Calculated properties

At the r2SCAN+rVV10 level, a Pb substitutional on Tl (Pb_Tl) in rhombohedral O2SrTl2 (R-3m) (1 out of 14) shows a substitution energy E_sub of 0.59 eV.

According to HSEsol, a sheet of AuAlClBr3 (remark: doubtful) has a CBM depth below vacuum of 3.13 eV.

At the DFT-PBEsol level, trigonal As5Cu3La3Mg3P (P31m) shows a volume of 21.5 Å³ per atom.

At the DFT-HSE06 level, the (100) surface of Ga3Al2P5 (Imm2) (5.8 Å film) shows a γ_surf of 0.98 J/m².

At the DFT-HSE06 level, a neutral Sn-on-Cd antisite (Sn_Cd) in monoclinic CdO4Sn3 (P2_1/m) (supercell size: 32 atoms) shows a computed largest energy gap near the Fermi level of 0.392 eV and a computed E_LUMO − E_HOMO of 0.392 eV.

At the HSE06+D3 level, a sheet of LaOAt (P4/nmm) (1 layer) shows a computed Eg (direct) of 4.447 eV.

According to r2SCAN+rVV10, a neutral Sn-on-Se antisite (Sn_Se) (next to 6 Pb) in monoclinic Cd2Pb2Se5Sn (C2/m) (supercell size: 30 atoms) (remark: doubtful: the moment doesn't fit the electron count, so bands are partly filled on this k-mesh) has a total magnetic moment per cell of 0.877 μB and a largest atomic spin magnetic moment of 0.084 μB.

At the DFT-r2SCAN level, a Sb substitutional on Te (Sb_Te) in tetragonal AgFSrTe (P4/nmm) (1 out of 8) (remark: doubtful) shows a total magnetic moment per cell of 0.333 μB and a largest atomic spin magnetic moment of 0.089 μB.

At the r2SCAN+SOC level, a Br substitutional on Se (Br_Se) (8-fold site) in orthorhombic Pd3Se2 (Cmcm) (1 out of 12) shows a density of states N(E) averaged over approximately EF ± 0.4 eV of 0.569 states/eV per atom.

At the DFT-PBEsol level, an Ag substitutional on Mg (Ag_Mg) (site 1 of 2) in hexagonal CaLaMg6 (P-6m2) (1 out of 36) shows a density of states N(E) averaged over approximately EF ± 0.4 eV of 0.739 states/eV per atom.

At the DFT-r2SCAN level, monoclinic Ni3Sb2Sn2 (Cm) shows a smallest interatomic separation of 2.513 Å.

According to DFT-r2SCAN, Cd substituting for Au (site 1 of 3) in Ni3Au5 (Cmmm) (1 in 20) has an a-axis length of 7.352 Å, a length of lattice vector b of 8.163 Å, a unit-cell edge length c of 4.001 Å, an average distance from the dopant site to its 12 nearest neighbors of 2.812 Å and a lattice volume change on a per-atom basis of 0.077 %.